| crystal | space group | system | functional | remark | ⁶⁹Ga A-tensor eigenvalue of least magnitude [MHz] | ⁶⁹Ga principal hyperfine coupling constant (second largest in magnitude) [MHz] | ⁶⁹Ga principal hyperfine coupling constant (largest in magnitude) [MHz] |
|---|---|---|---|---|---|---|---|
| wurtzite gallium mononitride | P63mc, #186 | (Sn_Ga–Cd_Ga) defect complex, charge +1, spin 1/2, about Cs symmetry, nucleus: Ga with 4 N at 1.93 to 1.95 Å, 1.95 Å from the atom with the most spin, mean of 2 alike | HSE | the isotropic part lacks core polarization | -85.8 | -89.5 | -90.5 |